r2SCAN+rVV10 run on Ga2SnTe(101) slab (I-42d, #122), outermost layer half a layer of Ga, subsurface Te, from the bulk band edges finished: EA = 4.20 eV
r2SCAN+rVV10 with HSE06 band edges run on Rb3Ac2BiS6 (C2/m, #12), bismuth monovacancy, in the growth that favours it most finished: charge-state +3 formation energy (EF at the VB maximum) = 1.34 eV, charge-state +2 formation energy (EF at the VB maximum) = 2.04 eV, charge-state +1 formation energy (EF at the VB maximum) = 2.45 eV, charge-state 0 formation energy (EF at the VB maximum) = 3.89 eV, charge-state -1 formation energy (EF at the VB maximum) = 4.83 eV, charge-state -2 formation energy (EF at the VB maximum) = 5.71 eV